Zr6Pt2Pb [I4/mcm]; GGA-PBEsol; net magnetization 0.0 μB/atom